DFT-HSE06 gives a (010) slab of CaMg₂F₆ in No. 12 (CaMg₂F₆-terminated, with CaMg₂F₆ beneath, from the bulk band edges) an E_vac − E_VBM of 9.78 eV. DFT-r2SCAN gives a (001) slab of CuGa₂O(SeO₃)₃ in No. 53 (O-terminated, with Se beneath, from the bulk band edges) an E_vac − E_VBM of 5.71 eV. DFT-HSE06 predicts that a (001) slab of LaY₁₅O₂₄ in No. 5 (YO₂-terminated, with O, 2 Y, YO₃ and YO₂ beneath, from the bulk band edges) has an E_vac − E_VBM of 5.94 eV. DFT-HSE06 gives a (211) slab of zinc blende magnesium selenide (terminated by half a plane of MgSe, with MgSe beneath, from the bulk band edges) an E_vac − E_VBM of 7.48 eV. DFT-r2SCAN predicts that a (103) slab of Ba₂Ag₂CoO₂Se₂ in No. 139 (BaAg-terminated, with OSe₂ beneath, from the bulk band edges) has an E_vac − E_VBM of 3.71 eV. DFT-r2SCAN gives a (112) slab of gallium vanadate in No. 82 (O-terminated, with 2 O beneath, from the bulk band edges) an E_vac − E_VBM of 8.98 eV. DFT-HSE06 gives a (112) slab of Sr₇GeN₆ in No. 60 (terminated by 2 Sr (out of Sr₃N), with SrN (out of Sr₃N) and Sr beneath, from the bulk band edges) an E_vac − E_VBM of 2.30 eV. DFT-r2SCAN predicts that the (11-22) surface of BaCa(CO3)2 in P321 (ending in O over O, O and Ba3C2O4, from the bulk band edges) has an E_vac − E_VBM of 5.67 eV. DFT-r2SCAN gives a (213̄2) slab of SrCa₂O₃ in No. 164 (SrCa₂O₃-terminated, with SrCa₂O₃ beneath, from the bulk band edges) an E_vac − E_VBM of 4.20 eV. DFT-r2SCAN predicts that the (0001) surface of Ca3(PO4)2 in R-3m (ending in Ca over 3 O, from the bulk band edges) has an E_vac − E_VBM of 4.84 eV. DFT-HSE06 predicts that a (101) slab of Ba₃GeO in No. 140 (terminated by half a plane of BaGe, with Ba beneath, from the bulk band edges) has an E_vac − E_VBM of 2.05 eV. DFT-HSE06 gives a (100) slab of barium molybdate in No. 141 (O-terminated, with BaMoO₂ beneath, from the bulk band edges) an E_vac − E_VBM of 8.44 eV.